Ir$_3$Dy$_2$Ge$_5$ (Ibam, #72) by r2SCAN => mean atoms-in-molecules (AIM) basin volume for Dy 16.3 Å^3, mean atoms-in-molecules (AIM) basin volume for Ir 22.1 Å^3, mean atoms-in-molecules (AIM) basin volume for Ge 16.0 Å^3
Ga$_5$AuMg (P4/mmm, #123) by r2SCAN => NN Au–Ga separation 2.67 Å, nearest-neighbour Ga–Ga distance 2.88 Å, NN Mg–Ga separation 2.88 Å
monoclinic InPO$_4$·2H$_2$O by r2SCAN => effective electron mass at 9° to the a* axis 0.50 mₑ, electron effective mass along b 0.51 mₑ, effective electron mass at 9° to the c direction 0.53 mₑ
Mg3Pt2Zn4 (P-3m1) by r2SCAN => ε$_1$ at 633 nm -9.3, dielectric loss factor ε″ at 633 nm wavelength 4.8
Ca3La2Pd4 (P21/c) by r2SCAN => worst-axis resistivity scaling figure of merit ρ$_0$ × λ 43.6 ×10⁻¹⁶ Ω m²
C$_{12}$H$_{13}$IN$_2$O$_4$ (P2$_1$, #4) by r2SCAN+rVV10 => ΔE$_f$ -0.32 eV per atom
CdPb$_2$O$_2$BrCl (Cm, #8) by r2SCAN+rVV10 => volume per atom 22.1 Å³/atom
ordered W$_{0.25}$Mo$_{0.75}$Te$_{1.5}$Se$_{0.5}$ (P3m1, #156) by r2SCAN+rVV10 => EFG tensor eigenvalue V$_{zz}$ for W -17.4 ×10²¹ V/m², η$_Q$(W) 0.00
ordered Hf$_{0.5}$Zr$_{0.5}$C (R-3m, #166) by r2SCAN => bulk modulus B$_0$ 238 GPa
Fe$_3$TaHf$_2$ (P4/mmm, #123) by r2SCAN => largest on-site spin moment (sphere-integrated) 1.37 μB
CuLa$_2$Sb$_4$ (P-4m2, #115) by r2SCAN+rVV10 => NN Cu–Sb separation 2.56 Å, nearest-neighbour Sb–Sb distance 3.12 Å, NN La–Cu separation 3.22 Å
Bi4AuTe7 (P-3m1) by r2SCAN+rVV10 => 6s-projected local density of states at the Fermi level per eV per bismuth atom 0.10, 6p-projected local density of states at the Fermi level per eV per bismuth atom 0.13, 5d-projected local density of states at the Fermi level per eV per gold atom 0.74, 5s-projected local density of states at the Fermi level per eV per tellurium atom 0.014, 5p-projected local density of states at the Fermi level per eV per tellurium atom 0.74
TiTa2Rh9 (P4/mmm) by r2SCAN => nearest-neighbour Rh–Rh distance 2.71 Å, NN Ta–Rh separation 2.71 Å, NN Ti–Rh separation 2.71 Å
Zn$_3$Ba$_2$F$_{10}$ (C2/m, #12) by r2SCAN with spin–orbit coupling => VB spin splitting 0.00 meV, linear spin-splitting coefficient for holes 0.00 eV Å, spin-splitting energy ΔE (CB) 0.00 meV, spin-splitting coefficient α$_{CB}$ 0.00 eV Å
PbBrCl$_5$ (C2/c, #15) by r2SCAN+rVV10 => volume per atom 39.0 Å³/atom
Fe5Pd (Cmmm) by r2SCAN => ΔE$_f$ -0.02 eV per atom